Simulation summary

1. Si(100)-(2×1), with one H on each dimer atom, then modified (added HF: 1.7 per nm²), recoil ejection of SiF2 from the surface, kick along the outward normal to the group SiF2 as a whole, which has 2 Si-Si bonds to the surface and whose Si lies 1.38 Å below the highest atom, 1.18 nm² cell at 0 K: r2SCAN molecular dynamics (remark: not checked against measurements) estimated outward translational kinetic energy of emitted SiF₂ far from the surface, given a recoil of 5.86 eV 0.14 eV, estimated outward translational kinetic energy of emitted SiF₂ far from the surface, given a recoil of 6.757 eV 1.52 eV